DFT results

At the r²SCAN level, Al<sub>2</sub>Au<sub>2</sub>Tb (space group P4/nmm) shows a Bader partial charge averaged over Tb sites of 1.67 e, a Bader partial charge averaged over Au sites of -2.54 e and a Bader partial charge averaged over Al sites of 1.70 e. At the r2SCAN+U level, LiMnPuO6 (space group P-31c) shows a distance between the nearest manganese and oxygen atoms of 1.90 angstrom, a distance between the nearest plutonium and oxygen atoms of 2.00 angstrom and a distance between the nearest lithium and oxygen atoms of 2.22 angstrom. At the r²SCAN level, Ga<sub>2</sub>La<sub>3</sub> (space group P4/mbm) shows a reflectance at a wavelength of 450 nm of 55 %, a reflectance at a wavelength of 550 nm of 56 %, a reflectance at a wavelength of 633 nm of 56 % and a reflectance at a wavelength of 650 nm of 57 %. According to r2SCAN+rVV10, PBr<sub>5</sub> (phosphorus pentabromide) (space group Pbcm) has a distance between the nearest phosphorus and bromine atoms of 2.17 angstrom and a closest Br–Br contact distance of 3.05 angstrom. At the r²SCAN level, Rh<sub>4</sub>La<sub>2</sub>GeSi<sub>3</sub> (space group P-4m2) shows a ħω_p (intraband, unscreened) of 4.10 eV, a minimum principal-axis bare plasma energy ħω_p,min of 2.02 eV, a lowest plasmon energy of 15.99 eV, a negative of the ratio of the real to the imaginary part of the permittivity at 633 nm of 0.26, an absorptance averaged over the solar spectrum in the opaque limit of 42 % and a T<sub>vis</sub> of a 10 nm film of 37 %. According to r2SCAN+rVV10, WNbS<sub>4</sub> (space group Pm) has a C<sub>46</sub> of 3.4 GPa. At the r2SCAN+rVV10 level, CaHI<sub>2</sub> (space group C2/m) shows an absolute value of eQV_zz/h at the hydrogen nucleus of 0.224 MHz and a highest H NQR frequency of 0.168 MHz. At the r2SCAN+U level, NpTa3O10 (space group Fddd) shows a J<sub>s</sub> of 0.12 T. At the r²SCAN level, NaK<sub>4</sub>F<sub>5</sub> (space group R-3m) shows a calculated minimum direct band gap of 6.84 eV. At the r²SCAN level, Bi<sub>3</sub>O<sub>7</sub>As (space group R3m) shows an E<sub>hull</sub> of 57 meV/atom, a cohesive energy of 4.01 eV/atom, a theoretical density of 7.92 g/cm3 and a formation energy E<sub>f</sub> calculated with spin–orbit coupling (SOC) of -1.191 eV/atom. At the r²SCAN level, Mg6IrPt5 (space group P2/m) shows an interband ε<sub>2</sub> at 0.5 eV of 58, an interband ε<sub>2</sub> at 0.75 eV of 37, an interband ε<sub>2</sub> at 1 eV of 32, an interband ε<sub>2</sub> at 1.25 eV of 29, an interband ε<sub>2</sub> at 1.5 eV of 25 and an interband ε<sub>2</sub> at 2 eV of 16. At the r2SCAN+rVV10 level, YLa<sub>4</sub>S<sub>4</sub> (space group I4/m) shows a L* (CIELAB colour) of 67, an a* value of 10, a yellowness (b*) of 12 and a CIELAB chroma C* of 15.